Simulation summary

Q: What does PBE0 give for a substitutional Sc impurity at the Hf site neighboring a substitutional Y impurity at the Hf site in m-hafnium(IV) oxide?
A: The association energy for Sc_Hf⁰ + Y_Hf⁰ → (Sc_Hf-Y_Hf)⁰ (energy cost of separating the pair) is 1.13 eV and the association energy for Sc_Hf⁻ + Y_Hf⁻ → (Sc_Hf-Y_Hf)²⁻ (energy cost of separating the pair) is -0.17 eV.

Q: What does PBE0 give for a substitutional C impurity at the Si site neighboring a substitutional Ge impurity at the Si site in low quartz (silicon(IV) oxide)?
A: The association energy for C_Si⁰ + Ge_Si⁰ → (C_Si-Ge_Si)⁰ (energy cost of separating the pair) is 0.20 eV.

Task: estimate the HSE result for a substitutional B impurity at the Al site neighboring a N vacancy defect in wurtzite aluminium nitride (remark: B_Al–v_N can rearrange into a lower defect).
Answer: association energy for B_Al⁰ + Vac_N³⁺ → (B_Al-Vac_N)³⁺ (energy cost of separating the pair) 2.11 eV, association energy for B_Al⁰ + Vac_N²⁺ → (B_Al-Vac_N)²⁺ (energy cost of separating the pair) 1.58 eV, association energy for B_Al⁰ + Vac_N⁺ → (B_Al-Vac_N)⁺ (energy cost of separating the pair) 1.09 eV, association energy for B_Al⁰ + Vac_N⁰ → (B_Al-Vac_N)⁰ (energy cost of separating the pair) 0.70 eV and association energy for B_Al⁰ + Vac_N⁻ → (B_Al-Vac_N)⁻ (energy cost of separating the pair) 0.73 eV

Task: estimate the PBE0 result for C on Al's site next to a vacancy of Al in alpha-Al2O3 in R-3c (remark: C_Al–v_Al(-5) may not be converged; the host may rearrange around C_Al(-2); v_Al can rearrange into a lower defect).
Answer: association energy for C_Al²⁻ + Vac_Al³⁻ → (C_Al-Vac_Al)⁵⁻ (energy cost of separating the pair) -1.26 eV